First-principles data

At the r2SCAN with spin–orbit coupling level, holes in Ba4BiAsO in I4mm (remark: The undoped crystal's own electrons and holes change the coefficient by 10 μV/K or more up to 10¹⁸ per cm³ at 600 K and up to 10¹⁹ at 900 K, and the second set's often at heavier doping and lower temperature too. Those values hang on the gap, and on giving electrons and holes the same relaxation time. r2SCAN usually makes a gap too narrow. HSE06 gives these bands a gap of 0.70 eV) shows a Seebeck coefficient at 600 K and a carrier concentration of 1e+18 cm⁻³ of 451 μV/K, a Seebeck coefficient at 600 K and a carrier concentration of 1e+19 cm⁻³ of 272 μV/K, a Seebeck coefficient at 600 K and a carrier concentration of 1e+20 cm⁻³ of 113 μV/K and a Seebeck coefficient at 600 K and a carrier concentration of 1e+21 cm⁻³ of 46 μV/K.
At the r2SCAN+U level, Zn3MnFe8O16 in P-4m2 (temperature: 600 K) shows a phononic part of the thermal conductivity of 8.2 W/m·K, a lattice thermal conductivity without isotope scattering of 8.3 W/m·K, a κ_ph with boundary scattering for 100 nm grains of 4.9 W/m·K, a lattice thermal diffusivity α_L of 2.3 mm²/s, a constant-volume volumetric heat capacity ρc_v of 3.57 MJ/(m³ K) and an anharmonic phonon linewidth as a percentage of phonon frequency (weighted by heat capacity) of 4.4.
According to DFT-r2SCAN, KNO3 in R3m has a mean onsite force constant of the potassium atoms of 39 N/m, a mean onsite force constant of the nitrogen atoms of 939 N/m and a mean onsite force constant of the oxygen atoms of 370 N/m.
At the HSE06 with spin–orbit coupling level, p-type carriers in Mg3NF3 in Pm-3m shows a Seebeck coefficient at 900 K and a carrier concentration of 1e+18 cm⁻³ of 842 μV/K, a Seebeck coefficient at 900 K and a carrier concentration of 1e+19 cm⁻³ of 644 μV/K, a Seebeck coefficient at 900 K and a carrier concentration of 1e+20 cm⁻³ of 446 μV/K and a Seebeck coefficient at 900 K and a carrier concentration of 1e+21 cm⁻³ of 257 μV/K.
According to DFT-r2SCAN, copper niobate in P-1 (temperature: 300 K) has a phonon frequency below which 50% of the heat is carried for a grain size of 100 nm of 99 1/cm and a phonon frequency below which 90% of the heat is carried for a grain size of 100 nm of 328 1/cm.
At the DFT-r2SCAN level, ZnPtO3 in R-3 shows a root-mean-square displacement of Zn along one axis at 0 K of 0.042 angstrom, a root-mean-square displacement of Pt along one axis at 0 K of 0.025 angstrom and a root-mean-square displacement of O along one axis at 0 K of 0.052 angstrom.
According to DFT-r2SCAN, gallium monoxide in P4_12_12 (temperature: 600 K) has a lattice thermal conductivity along the a axis of 3.7 W/m·K, a phonon thermal conductivity along b of 3.7 W/m·K and a lattice thermal conductivity along the c axis of 5.1 W/m·K.
At the DFT-r2SCAN level, YBiV2O8 in I-4m2 (temperature: 600 K) shows a lattice thermal conductivity along the a axis within a single 100 nm grain of 1.5 W/m·K, a κ_L along b in a single 100 nm grain of 1.5 W/m·K and an intragranular κ_lat along the c axis (grain size 100 nm) of 2.1 W/m·K.
According to DFT-r2SCAN, La3MnGaS7 in P6_3 (temperature: 600 K) has a lattice thermal conductivity along the a axis within a single 100 nm grain of 0.76 W/m·K, a κ_L along b in a single 100 nm grain of 0.76 W/m·K and an intragranular κ_lat along the c axis (grain size 100 nm) of 1.1 W/m·K.
At the DFT-r2SCAN level, Li3VO4·6H2O in R3 shows a gravimetric heat capacity at constant volume (298 K) of 1.31 J g⁻¹ K⁻¹.
According to r2SCAN+U, Cs2NaCoF6 in C2/m has a maximum phonon frequency of 521 1/cm, a highest zone-centre LO frequency of 521 1/cm, an arithmetic mean of the phonon frequencies of 210 1/cm, a Θ_D from the first moment of the phonon DOS of 403 K, a maximum phonon gap of 37 1/cm and a zero-point energy of 39.1 meV per atom.
At the DFT-r2SCAN level, Sc2S3 in C2/c (at 300 K) shows a phononic part of the thermal conductivity of 5.3 W/m·K, a lattice thermal conductivity without isotope scattering of 5.3 W/m·K, a κ_ph with boundary scattering for 100 nm grains of 3.4 W/m·K, a lattice thermal diffusivity α_L of 3.0 mm²/s, a constant-volume volumetric heat capacity ρc_v of 1.75 MJ/(m³ K) and an anharmonic phonon linewidth as a percentage of phonon frequency (weighted by heat capacity) of 1.6.